Calculated properties

PBEsol+DMFT at 600 K with a fixed double counting, paramagnetic predicts that Mn3Fe [Immm] (double counting: fixed, bands: pbesol, kelvin: 600) has a PM-state E_gap (DMFT) of 0.0 eV, a long-time μ_loc (DMFT) of 2.69 μ_B and a largest instantaneous local magnetic moment along one axis from DMFT of 3.14 μ_B. DFT-HSE06 gives MgCdS2 [P-4m2] a theoretical direct gap Eg^dir of 3.19 eV. DFT-r2SCAN gives KCoH3 [P63/mmc] an average volume per atom of 12.3 A^3/atom. DFT-r2SCAN gives PuTl7 [Fm-3m] an average volume per atom of 28.7 A^3/atom. DFT-r2SCAN predicts that Ni3In2S2 [R-3m] has an average volume per atom of 16.2 A^3/atom. DFT-r2SCAN gives CuNbO3 [C2/m] a ρ of 4.93 g cm⁻³, an energy relative to competing phases of 32 meV atom⁻¹ and a cohesive energy of the solid of 5.91 eV/atom. DFT-r2SCAN predicts that the (01-12) face of strontium nickel niobate (Sr3NiNb2O9) [P-3m1] has an IP of 5.04 eV. r2SCAN+rVV10 gives Cu2Al2Te3Se [C2] an average volume per atom of 25.5 A^3/atom. r2SCAN+rVV10 predicts that Ga2VSe4 [P-3m1] has an average volume per atom of 23.4 A^3/atom. DFT-r2SCAN gives the (111) face of Fe2TiAl [Fm-3m] an E_surf of 2.34 J/m². Experimentally, Mn2SiO3(OH)2·H2O (Pca21) has a density of 3.202 g/cm³ (nchwaningite, calculated from X-ray cell). r2SCAN+U+rVV10 predicts that Mn2SiO3(OH)2·H2O [Pca21] has a ρ of 3.27 g cm⁻³ and an energy relative to competing phases of -11 meV atom⁻¹. DFT-r2SCAN predicts that Ca2AuN [Cmcm] has a net magnetic moment μ of 0.00 μB/atom.